Relaxed structures from a DFT study of the reaction Rh(CH2CHCH2)(CO)2* → Rh(CO)2* + CH2CHCH2* on Si-terminated MnP-type RhSi(011) (axes b < a < c) precovered with 7.6 I per nm²

They can include metastable forms and reference structures, such as a clean host or a free molecule. Learned potentials proposed many of the starting structures, and made any amorphous part.

A slab (I12Rh48Si48), relaxed in rev-vdW-DF2 with the first 48 atoms held:
108
Lattice="13.2151 0 0 -5.5688 11.9845 0 0 0 27.5" pbc="T T F"
Si 12.645 1.027 6
Si 5.431 1.414 6
Si 7.949 4.023 6
Si 0.735 4.41 6
Si 3.253 7.019 6
Si 9.255 7.406 6
Si -1.443 10.016 6
Si 4.559 10.403 6
Rh 10.353 0.718 6.726
Rh 1.421 2.201 6.726
Rh 5.657 3.714 6.726
Rh 9.94 5.197 6.726
Rh 0.961 6.71 6.726
Rh 5.244 8.194 6.726
Rh -3.735 9.707 6.726
Rh 0.548 11.19 6.726
Rh 3.475 0.243 6.992
Rh 7.711 1.756 6.992
Rh -1.221 3.239 6.992
Rh 3.015 4.752 6.992
Rh 7.298 6.235 6.992
Rh -1.681 7.748 6.992
Rh 2.602 9.231 6.992
Rh 6.838 10.744 6.992
Si 3.701 2.543 7.718
Si 9.702 2.93 7.718
Si -0.995 5.539 7.718
Si 5.006 5.926 7.718
Si 7.524 8.535 7.718
Si 0.31 8.922 7.718
Si 2.828 11.531 7.718
Si -4.386 11.918 7.718
Si 0.161 2.173 8.795
Si 6.162 2.559 8.795
Si 8.68 5.169 8.795
Si 1.466 5.556 8.795
Si 3.984 8.165 8.795
Si -3.23 8.552 8.795
Si -0.712 11.161 8.795
Si 5.289 11.548 8.795
Rh 6.848 0.35 9.521
Rh 11.084 1.863 9.521
Rh 2.152 3.346 9.521
Rh 6.388 4.859 9.521
Rh -2.544 6.343 9.521
Rh 1.692 7.856 9.521
Rh 5.975 9.339 9.521
Rh -3.004 10.852 9.521
Rh 8.457 2.949 9.745
Rh 4.24 1.418 9.757
Rh -0.48 4.399 9.776
Rh 3.762 5.929 9.761
Rh 8.055 7.404 9.835
Rh -0.949 8.917 9.822
Rh 3.372 10.404 9.794
Rh 7.567 11.915 9.815
Si 9.104 0.739 10.474
Si 1.967 1.05 10.46
Si 4.446 3.713 10.458
Si 10.453 4.082 10.507
Si -0.31 6.698 10.516
Si 1.07 10.085 10.492
Si 5.764 7.059 10.555
Si 8.233 9.714 10.555
Si 0.879 3.385 11.539
Si 5.582 0.373 11.64
Si 11.589 0.758 11.605
Si 6.936 3.74 11.606
Si 9.476 6.384 11.635
Si 2.292 6.796 11.558
Si 4.815 9.386 11.63
Si -2.46 9.773 11.669
Rh 7.647 1.521 12.175
Rh 2.947 4.577 12.188
Rh 3.26 0.108 12.251
Rh -1.385 3.077 12.278
Rh 2.489 9.119 12.261
Rh 7.16 6.062 12.391
Rh 6.773 10.541 12.418
Rh 0.636 1.118 12.452
Rh 4.939 2.546 12.458
Rh 9.197 4.07 12.515
Rh 0.324 5.582 12.498
Rh -1.764 7.516 12.458
Rh 8.806 8.577 12.55
Rh -0.206 10.054 12.483
Rh 4.109 11.601 12.527
Rh 4.534 7.142 12.585
Si 2.667 2.265 13.058
Si 5.163 4.883 13.143
Si 0.553 7.879 13.107
Si 1.792 11.347 13.151
Si 9.647 1.904 13.45
Si -1.919 5.203 13.36
Si 6.56 8.221 13.435
Si -4.175 10.976 13.366
I -0.654 1.927 14.64
I 1.844 4.459 14.658
I 8.205 5.17 14.721
I 2.712 8.069 14.792
I -2.888 8.244 14.791
I 5.303 10.793 14.753
I 5.257 3.195 15.206
I 0.248 11.077 15.203
I -4.018 11.358 15.936
I 9.105 1.775 15.988
I -1.597 5.162 15.972
I 6.51 7.861 16.054
